Simulation summary

AlNaCs2F6 in No. 225; B3LYP; calculated energy gap 9.1 eV
IrCo3Nb4 in No. 139; r2SCAN; DOS near EF (about ±0.2 eV) 0.945 states/eV per atom
RbCaSbI6 in P312; r2SCAN; lowest optical phonon frequency at Γ (imaginary shown as negative) 16.76 cm-1
zinc-blende Si0.5Ge0.5, uniaxial [001] strain of +1.2%; LDA; lowest optical phonon frequency at Γ (imaginary shown as negative) 408.9 cm-1